Relaxed structures from a DFT study of these cases:
- perovskite SrTiO3 with 3 Nd for Sr and 3 Al for Ti in 8 formula units; one quasi-random cell, stress-free
- perovskite NdAlO3; stress-free

They can include metastable forms, forms that only their symmetry keeps from distorting, and reference structures, such as a clean host or a free molecule. Many lattices were held, and may come from another functional. Learned potentials proposed many of the starting structures, and made any amorphous part.

A crystal, started in the perovskite structure (3 Al, 3 Nd, 24 O, 5 Sr and 5 Ti atoms), relaxed in PBEsol with the lattice free:
40
Lattice="7.6385 0.0057 0.0048 0.0057 7.6532 -0.0154 0.0048 -0.0155 7.7143" pbc="T T T"
O 5.678 1.918 0.028
O 2.011 1.978 0.022
O 1.78 5.632 0.026
O 5.909 5.703 0.021
O 3.845 6.086 1.831
Ti 1.932 1.879 1.943
Ti 5.756 1.886 1.938
Ti 5.755 5.722 1.926
O 1.6 7.632 1.883
O 0.018 2.277 1.959
O 5.379 3.812 2.027
Ti 1.943 5.721 1.958
O 6.072 7.641 1.971
O 3.844 1.531 2.124
O 2.313 3.818 2.086
O 0.032 5.355 2.22
O 1.857 1.853 3.89
O 5.814 1.935 3.901
O 5.503 5.724 3.895
O 2.208 5.816 3.875
Sr 0.019 7.638 3.939
Nd 7.628 3.683 4.028
Nd 3.885 3.788 4.019
Nd 3.898 7.636 4.008
O 1.857 3.78 5.631
O 0.016 5.738 5.597
O 3.844 1.978 5.654
O 5.839 3.802 5.711
O 2.061 -0.01 5.83
O 0.028 1.84 5.843
Al 1.931 1.882 5.813
Al 5.76 1.879 5.823
Ti 1.935 5.721 5.825
Al 5.758 5.713 5.809
O 5.629 7.622 5.753
O 3.864 5.587 5.92
Sr 7.634 0.007 7.627
Sr 7.64 3.767 7.648
Sr 3.868 0.018 7.672
Sr 3.866 3.789 7.685

A crystal, started in the perovskite structure (3 Al, 3 Nd, 24 O, 5 Sr and 5 Ti atoms), relaxed in r2SCAN+rVV10 with the lattice free:
40
Lattice="7.6482 0.0049 0.004 0.0049 7.6556 -0.0118 0.0039 -0.0118 7.7255" pbc="T T T"
O 5.71 1.909 0.024
O 1.989 1.971 0.019
O 1.816 5.641 0.027
O 5.882 5.713 0.018
Ti 1.934 1.883 1.943
Ti 5.762 1.887 1.935
Ti 5.761 5.726 1.929
O 3.85 6.082 1.874
O 1.612 7.635 1.894
O 0.018 2.262 1.986
O 5.399 3.81 2.019
Ti 1.941 5.726 1.961
O 6.069 7.643 1.984
O 3.851 1.542 2.097
O 2.306 3.817 2.081
O 0.032 5.361 2.181
O 1.899 1.857 3.901
O 5.788 1.941 3.911
O 5.561 5.709 3.906
O 2.16 5.807 3.883
Nd 7.628 3.707 4.039
Nd 3.887 3.777 4.027
Sr 0.018 7.646 3.953
Nd 3.903 7.644 4.017
O 0.01 5.739 5.645
O 3.849 1.973 5.696
O 1.866 3.781 5.657
O 5.835 3.805 5.737
O 2.049 -0.004 5.836
O 0.026 1.853 5.827
Al 1.931 1.886 5.824
Al 5.768 1.881 5.833
Ti 1.934 5.728 5.837
Al 5.764 5.719 5.821
O 5.648 7.628 5.76
O 3.871 5.609 5.893
Sr 7.643 0.013 7.635
Sr 3.872 0.013 7.681
Sr 3.87 3.789 7.685
Sr 7.647 3.776 7.665

A crystal, started in the perovskite structure (3 Al, 3 Nd, 24 O, 5 Sr and 5 Ti atoms), relaxed in LDA with the lattice free:
40
Lattice="7.5673 0.0057 0.0049 0.0057 7.5812 -0.0169 0.0049 -0.0169 7.6558" pbc="T T T"
O 5.634 1.895 0.026
O 1.983 1.95 0.02
O 1.774 5.587 0.026
O 5.843 5.654 0.017
O 3.81 6.05 1.835
Ti 1.913 1.864 1.925
Ti 5.702 1.869 1.921
Ti 1.922 5.669 1.939
Ti 5.702 5.669 1.91
O 1.571 7.56 1.877
O 0.018 2.268 1.952
O 5.316 3.775 2.003
O 6.031 7.569 1.958
O 3.809 1.503 2.095
O 2.307 3.78 2.055
O 0.032 5.29 2.185
O 2.171 5.745 3.845
O 1.855 1.844 3.862
O 5.748 1.919 3.872
O 5.472 5.659 3.866
Sr 0.019 7.568 3.912
Nd 3.845 3.745 3.987
Nd 7.555 3.658 4
Nd 3.86 7.562 3.971
O 3.808 1.96 5.626
O 1.837 3.741 5.603
O 0.014 5.687 5.566
O 5.786 3.764 5.678
O 5.578 7.549 5.705
O 2.043 -0.01 5.779
O 0.027 1.817 5.791
Al 1.913 1.863 5.771
Al 5.706 1.859 5.78
Ti 1.917 5.666 5.78
Al 5.705 5.659 5.766
O 3.83 5.534 5.863
Sr 3.832 0.013 7.61
Sr 7.563 0.006 7.568
Sr 3.831 3.749 7.617
Sr 7.569 3.732 7.59
